Calculated properties

LiMgAlO3 [C2/m, #12]; r2SCAN; hole self-trapping energy: 0.83 eV; depth of the self-trapped hole's level: 2.54 eV
α-BaAl2Ge2; r2SCAN; density: 4.64 g/cm³; energy above competing phases: -116 meV/atom; cohesive energy: 3.89 eV/atom; states at Fermi level: 0.05 per eV per atom
CaSiN2 [I-42d, #122]; r2SCAN+U, at the excited state's structure; depth of Eu²⁺'s 5d level below the conduction band: 1.15 eV
GaN: GaN with 1 C, 1 Mg and 1 H added, and 2 Ga removed, in charge state +1, structure b24414; PBEsol; energy from the start: -1.33 eV
LaIrP [I4_1md, #109]; r2SCAN; formation energy: -1.32 eV per atom
beta-MgMoO4; r2SCAN; electron self-trapping energy: 0.89 eV; depth of the self-trapped electron's level: 2.02 eV; depth of the level of an electron self-trapped on Mo: 2.02 eV
Mg4Nb2O9 [P-3c1]; r2SCAN; net magnetic moment: 0.00 μB per atom
GeSiS3 [P2_1/c, #14], phosphorus incorporated on the sulfur sublattice (P_S); r2SCAN+rVV10, against HSE06's band edges; dopant's acceptor level above the valence-band top: 0.99 eV; defect's deepest level, from the nearer band edge: 0.99 eV